Calculated properties

intermetallic V₅Cr (Cmmm) was studied in r2SCAN, where its lattice parameter b equals 12.82 Å, its lattice constant c equals 2.961 Å, its calculated density equals 6.572 g cm⁻³, its mean nearest-neighbour distance equals 2.524 Å and its average distance from V to its 8 nearest neighbors equals 2.570 Å.